{"formula": "tetragonal IrB₂ (iridium diboride)", "sg": "I4/mmm", "case": "(114) surface", "xc": "r2SCAN+rVV10", "surface energy σ [J m⁻²]": 1.27}